orthorhombic Co3Ni3Cu2 (Pmm2) by EAM (force field) -> K0 163 GPa
trigonal SnSiO4 (P-3m1) by MACE-MPA-0 (machine-learned potential) -> K0 90 GPa